HfSb (space group P213) was studied in r2SCAN, where its highest phonon energy equals 24 meV.

Electrons in ZnO (space group F-43m) was studied in PBEsol on HSE06 bands, where its highest phonon energy equals 71 meV.